DD-PBE0 on HSE06 geometries predicts that Al-site Ir in wurtzite AlN (charge +1, spin 1/2, about C1 symmetry, nucleus: Al with 4 N at 1.87 to 1.92 Å, 3.17 Å from the atom with the most spin) (remark: the isotropic part lacks core polarization) has an isotropic ²⁷Al hyperfine coupling a of 19.5 MHz and an axial ²⁷Al hyperfine coupling b (A∥ = a + 2b) of 1.27 MHz.
RPBE predicts that diffusion of the interstitial N along the Σ7 (321)[-111] symmetric tilt grain boundary in CsCl-type NiAl (remark: not checked against measurements) has a migration barrier (along [-111]) of 0.63 eV, a migration barrier (along [1-45]) of 1.42 eV, a migration barrier in the easiest direction minus the bulk's of 0.23 eV and a migration barrier in the easiest direction minus the bulk's, plus the segregation energy of -0.79 eV.
r2SCAN gives Si on In's site next to Si on In's site in bixbyite In2O3 (Ia-3) (charge +2, C1 symmetry, atom: the defect's Si with the shorter distance to its nearest O, with 4 O as neighbours) (remark: further local modes may be missing) an on-site force constant (stiffest axis, with all other atoms held) of 34.9 eV/Å², an on-site force constant (middle axis, with all other atoms held) of 33.9 eV/Å² and an on-site force constant (softest axis, with all other atoms held) of 30.1 eV/Å².
r²SCAN ΔSCF on r²SCAN+rVV10 geometries predicts that a Si atom (bonded to 2 N and 2 C) of intact adsorbed SiMe2(NMe2)2 on bare (111) face of Cu<sub>2</sub>O (coverage 0.81 per nm²) (remark: not checked against measurements; another termination may be more stable; the surface is metastable, as it has a lower form) has a core-level Si 2p3/2 binding-energy shift (relative to Si bonded to 2 N and 2 C in gaseous SiMe2(NMe2)2) of 0.71 eV, an initial-state part of the Si 2p3/2 shift (relative to Si bonded to 2 N and 2 C in gaseous SiMe2(NMe2)2) of 1.99 eV and a final-state (screening) part of the Si 2p3/2 shift (relative to Si bonded to 2 N and 2 C in gaseous SiMe2(NMe2)2) of -1.28 eV.
LAK on r²SCAN geometries predicts that an O atom (bonded to 2 In and 1 Ga at 1.92 to 2.10 Å) in amorphous In-Ga-O with In:Ga = 1:1 (defect-free, quenched sample 6) (remark: such values missed their lab check; a learned potential made the glass) has a quadrupole coupling C_Q of ¹⁷O of 4.05 MHz.
RPBE//r²SCAN+rVV10 gives the reaction HI(g) → I(surface) + 1/2 H2(g) on Si(111) slab with I surface coverage of 5.2 atoms per square nanometre, built from the bare (2×2) surface with adatoms and rest atoms (1.53 nm² cell) (remark: r2SCAN+rVV10 missed its lab check on metals; a rebuilt layer, which a real surface needn't reach) a mean reaction energy (from zero up to this coverage) of -1.36 eV.
rev-vdW-DF2 gives the reaction Ir(MeCp)(cod)* → Ir(cyclo[CH2CH2CHCHCH2CHCHCH])(MeCp)* + H* on Ir(100) (cod: 1,5-cyclooctadiene) (remark: this method puts whole depositions too far uphill; an adsorbate's ring lies on the surface, and has nearly left its metal; close to its periodic image, so may depend on the cell's size) a reaction energy (each species adsorbed separately) of -3.39 eV.
r2SCAN gives H_i near the Si<sub>3</sub>N<sub>4</sub>/Al<sub>0.25</sub>Ga<sub>0.75</sub>N interfaces (polar faces of Al<sub>0.25</sub>Ga<sub>0.75</sub>N) (0.1 Å into the amorphous Si3N4 from interface 2, the N face, (000-1), of Al0.25Ga0.75N against Si3N4, bonded to 1 N at charge +1, bonded to 1 Si at charge -1, Fermi level at the VBM of Al0.25Ga0.75N, against H2 molecules) (remark: one site in one model; not checked against measurements) a formation energy (charge +1) of -2.80 eV and a formation energy (charge -1) of 2.38 eV.
LAK ΔSCF on r²SCAN geometries predicts that a Zn atom (neighbours O at 1.89, 2.04, 2.07, 2.11 and 2.37 Å; nearest metal Zn at 2.93 Å; 2.5 Å from the defect) at interstitial H (charge +1; as a hydroxyl; nearest metals In at 2.5 Å, Zn at 2.5 Å, Zn at 2.5 Å, Ga at 2.8 Å and Zn at 3.1 Å) in amorphous InGaZnO<sub>4</sub> (a-InGaZnO<sub>4</sub>) (remark: not checked against measurements; a learned potential made the glass; without the cell's charged background, about 0.2 eV higher per unit of positive charge) has a core-level Zn 2p binding-energy shift (relative to its element's mean in the defect-free film) of 0.24 eV.
rev-vdW-DF2 gives the elementary step *Ti(CH<sub>3</sub>)Cl<sub>3</sub> → *Ti(CH<sub>3</sub>)Cl<sub>2</sub> + *Cl on the Si/Ti-terminated (131) facet of TiSi<sub>2</sub> (C54 structure, a < b < c) (remark: this method missed its lab check; the barrier may be too low, as DFT didn't follow the whole path; it probably has a faster way to split) an activation barrier from the adsorbed reactant of 0.18 eV and an energy of the transition state relative to the gas-phase reactant of -2.97 eV.
HSE06-D3(BJ)//r²SCAN+rVV10 gives the reaction Sn* + Hdmae(g) → Sn(dmae)* + H* (on O) (dmae = 2-dimethylaminoethoxide) at a top Sn atom (originally bonded to 5 O) on clean rutile SnO<sub>2</sub>(110) surface (1.29 nm² cell) (remark: not checked against measurements; a state may be metastable; sensitive to the slab's thickness) a reaction energy of the ligand's uptake of -3.28 eV.
HSE06 ΔSCF on r²SCAN+rVV10 geometries gives a Cl atom (bonded to Ta; Cl-Ta 2.31 Å) of intact adsorbed TaCl5 on pristine monoclinic HfO<sub>2</sub>(001) (coverage 0.95 per nm²) (remark: not checked against measurements; the surface is metastable, as it has a lower form; at best metastable, as a reacted form is lower) a core-level Cl 2p3/2 binding-energy shift (relative to Cl bonded to Ta in gaseous TaCl5, a mean over 5 such atoms) of -1.42 eV.
LAK on r²SCAN geometries predicts that an O atom (bonded to 2 Ga and 1 Zn; 3.99 Å from the defect) at interstitial H (charge -1; as H on metal; nearest metals Zn at 1.6 Å, Zn at 1.6 Å, Ga at 2.7 Å, Ga at 3.0 Å and Ga at 3.4 Å) in amorphous Ga-Zn-O with Ga:Zn = 1:1 (remark: such values missed their lab check; a learned potential made the glass; usually not the lowest form at this charge; includes a lasting rearrangement of the glass) has a quadrupole coupling C_Q of ¹⁷O of 4.72 MHz.
optB88-vdW//rev-vdW-DF2 predicts that the reaction Al(C2H5)3* → Al(C2H5)2* + C2H5* on Al-terminated RuAl(100) precovered with 1.9 chd per nm² (1.61 nm² cell, chd: 1,3-cyclohexadiene) (remark: the same calculation in rev-vdW-DF2 missed its lab check on clean surfaces' barriers; the barrier may be too high, as the path starts above the reactants' lowest state; the clean surface's cell may differ in width) has an energy of the transition state less that on the clean surface, both relative to the gas of 0.06 eV.
HSE06 predicts that O_i near the a-ZrO<sub>2</sub>/a-Al<sub>2</sub>O<sub>3</sub> interface (0.9 Å into the amorphous Al2O3 from interface 1, bonded to 2 Al + 1 Zr at charge +2, bonded to 3 Al at charge -2) (remark: one site in one model; a metastable level; the defect moves or rebonds away from this site; not converged with the cell's size; this method missed its lab check) has a transition level above valence band of amorphous ZrO2 (+2/+1) of 1.46 eV, a transition level below conduction band of amorphous ZrO2 (+2/+1) of 3.60 eV, a transition level above valence band of amorphous Al2O3 (+2/+1) of 1.48 eV, a transition level below conduction band of amorphous Al2O3 (+2/+1) of 3.95 eV, a transition level above valence band of amorphous ZrO2 (+1/0) of 0.98 eV and a transition level below conduction band of amorphous ZrO2 (+1/0) of 4.08 eV.
HSE06-D3(BJ) predicts that the band of the O-H stretch of OH bonded to Si (one mode per cell) at the reacting site after the step O-SiMe3* + SiCl4 → O-SiCl3* + SiMe3Cl (earlier: SiMe3(NMe2) binds at O-H and loses NMe2 as HNMe2) on (101) surface of α-cristobalite SiO<sub>2</sub> with 4.9 Q³ silanols/nm² (1.6 nm² cell) (remark: the product may have lower forms) has a mean length of the stretching bonds of 0.957 Å.
rev-vdW-DF2 predicts that H2O adsorbed on Mo(110) precovered with 3.6 PF3 per nm² (1.12 nm² cell) has a shortest bond from adsorbate O to surface Mo of 2.37 Å and a longest O-H bond length within the adsorbate of 0.99 Å.
LAK ΔSCF on r²SCAN geometries gives an O atom (neighbours Ga at 1.86 Å (which has 4 O), Ga at 1.92 Å (5 O), In at 2.03 Å (5 O); 2.39 Å from the defect) at interstitial H (charge -1; as H on metal; nearest metals Ga at 1.6 Å, Ga at 2.1 Å, In at 2.9 Å, Ga at 3.0 Å and Ga at 3.0 Å) in amorphous In-Ga-O with In:Ga = 1:5 (remark: not checked against measurements; a learned potential made the glass; usually not the lowest form at this charge; without the cell's charged background, about 0.2 eV higher per unit of positive charge) a core-level O 1s binding-energy shift (relative to its element's mean in the defect-free film) of -0.49 eV.
PBEsol at r²SCAN's lattice gives the H–vacancy complex (H<sub>i</sub>–V<sub>O</sub>) in bixbyite Y<sub>2</sub>O<sub>3</sub> (charge +1, C1 symmetry, local vibrational mode: the highest of 3) (remark: the H fills the vacancy) a harmonic wavenumber of 1038 cm-1.
RPBE on r²SCAN+rVV10 geometries gives a wurtzite-type Al<sub>0.86</sub>Sc<sub>0.14</sub>N(0001) layer contacted on both sides by grounded MoSi<sub>2</sub>(110) electrodes (8 cation planes thick, ordered alloy with zigzag chains of the rarer cation, tetragonal MoSi2 strained to fit the film, abrupt single-domain model) (remark: not checked against measurements; the electrode is strained by up to 7.5%; an electrode reconstructed) an out-of-plane electric field in the film (negative if it opposes the polarization) of 1.4 MV/cm.
LC-ωPBE-D3(BJ)/SMD//B3LYP-D4 gives the attack of H<sub>3</sub>PO<sub>4</sub> on SiF<sub>3</sub>-OSn(OH)<sub>3</sub> (a cluster representing tin silicate) that breaks the Si–O bond in water (3 further explicit waters, etchant at 1 mol/L, an alternative to the lowest path found, associative path) (remark: this method missed its lab check; the metal has fewer neighbors than in many solids, so may react far more easily than its film; the metal may hold too few waters; forms with a further bridge, which can be much lower, were left out) a Gibbs energy barrier at 25 °C (largest rise from the reactants or any minimum reached first) of 51.9 kJ/mol.
r2SCAN predicts that vacancy-assisted Ge migration in Ni<sub>2</sub>Al<sub>3</sub> (P-3m1) (on Al's site, paired with a vacancy of Al) (remark: this method missed its lab check; an upper bound) has an activation energy of diffusion at a fixed vacancy concentration of 0.70 eV.
HSE06 predicts that the Ge–C complex (Ge<sub>Al</sub>–C<sub>O</sub>) in alpha-Al<sub>2</sub>O<sub>3</sub> (in its lowest form at each charge) (remark: not checked against measurements) has a relaxation volume (charge +1, Fermi level at the valence band top) of 6.8 Å³ and a relaxation volume (charge +1, Fermi level at the conduction band bottom) of 15.0 Å³.
PW6B95-D3(BJ)//ωB97X-D3(BJ) predicts that the protolytic elimination of HBr from SiBr<sub>4</sub> + HN(CH<sub>3</sub>)<sub>2</sub> to form SiBr<sub>3</sub>N(CH<sub>3</sub>)<sub>2</sub> in the gas phase has a reaction enthalpy at 298 K of 5.9 kJ/mol.
optB88-vdW//rev-vdW-DF2 predicts that the reaction Si3H8* → SiH3SiH2* + SiH3* on Ru/Si-terminated CsCl-type RuSi(110) precovered with 7.2 Cl per nm² (0.97 nm² cell) (remark: the same calculation in rev-vdW-DF2 missed its lab check on clean surfaces' barriers; the surface itself rearranges; an adsorbate has partly split; the layer rearranges into a higher form than its reference, and a lower one may exist; only an estimate, as no saddle converged) has a reverse activation barrier from the separately adsorbed products of 0.66 eV.
RPBE//r²SCAN+rVV10 predicts that the reaction PH3(g) → PH2* + H* (dissociative adsorption) at two neighbouring top atoms (bare Si and bare Si) on otherwise H-covered 4H-SiC(0001) (0.98 nm² cell) (remark: r2SCAN+rVV10 missed its lab check on barriers; a spin crossing wasn't calculated) has an activation barrier (from the adsorbed state) of 0.10 eV and a reverse barrier of 2.16 eV.
LC-ωPBE-D3(BJ)/SMD//B3LYP-D4 predicts that aqueous silicon–hydrogen bond oxidation in the SiH(SiH<sub>3</sub>)(OH)–H cluster model of Si with H<sub>2</sub>O<sub>2</sub> as the oxidizer (3 further explicit waters, etchant at 1 mol/L, multistep oxidation) (remark: this method missed its lab check) has a Gibbs energy of the reactant complex relative to the separated reactants (25 °C) of 26.5 kJ/mol, a Gibbs energy of the intermediate relative to the separated reactants (adduct, 25 °C) of 78.1 kJ/mol, a Gibbs energy of the second transition state relative to the separated reactants (H-O forms, Si-H breaks, O-O breaks and H transfer, 25 °C) of 140.1 kJ/mol and a Gibbs energy of the product complex relative to the separated reactants (25 °C) of -424.8 kJ/mol.
r2SCAN predicts that an intact Si-O bond near the SiO<sub>2</sub>/Si interface on the (001) face (0.7 Å into the amorphous SiO2 from interface 1, total charge 0, reaction: Si-O + NH3 → Si-NH2 + H-O) (remark: one path at one site in one model; the bonds that change differ from those named; more than one step, with one saddle converged; not checked against measurements) has a forward barrier of 2.39 eV and a reverse barrier of 0.70 eV.
r²SCAN molecular dynamics gives one impact of a neutral 25 eV Ar atom on β-Si<sub>3</sub>N<sub>4</sub>(0001) (6.0 NH<sub>2</sub>/nm², 6.0 NH/nm²) after adding 5.3 HCl/nm² (incident along the normal, on a line that passes 1.56 Å from Cl 2.5 Å above the top and 0.60 Å from H 0.7 Å above the top, slab at 0 K, at the moment of the greatest force on the projectile) (remark: one trajectory, not a mean) a force on the projectile of 15.2 eV/Å, a distance from the projectile to the nearest H atom of 1.97 Å, a depth of the projectile (below the host's highest atom, negative above it) of -0.22 Å and a kinetic energy of the projectile of 5.43 eV.
PBEsol gives a single Au adatom on monolayer MoS2 under 1.5% of biaxial tension (remark: the same calculation in r2SCAN+rVV10 missed its lab check on barriers) a hopping diffusion barrier in the easiest direction of 0.034 eV.
r²SCAN ΔSCF on r²SCAN+rVV10 geometries gives an F atom (in F5W; bonded to W; accepting an H bond from O; one of 5 alike) of the adsorbed product of the step O-H* + WF6 → O-WF5* + HF on OH/H-terminated Si<sub>0.5</sub>Ge<sub>0.5</sub>(100) (OH on Si and H on Ge of each dimer, alternating sides along the row) (coverage 0.82 per nm²) (remark: not checked against measurements; one random arrangement of the alloy; the product may have lower forms; less sure, as electrons probably drifted into a level that the hole pulls down) a core-level F 1s binding-energy shift (relative to F bonded to W in gaseous WF6) of -3.53 eV and a final-state (screening) part of the F 1s shift (relative to F bonded to W in gaseous WF6) of -2.14 eV.
LAK on r²SCAN+rVV10 geometries predicts that zinc-doped γ-InSe, R3m, with Zn substituting for 2% of the In atoms (3.4×10²⁰ /cm³) (bulk layered crystal, periodic array of neutral dopants, site beside 3 Se and 1 In (in its layer's lower half, along z), at the undoped r2SCAN+rVV10 lattice, site symmetry 3m, no spin-orbit coupling) (remark: the same calculation in HSE06 missed its lab check; another form is close in energy, and other methods may prefer it) has a calculated change in the band gap on doping (between the host-like band edges) of -0.040 eV.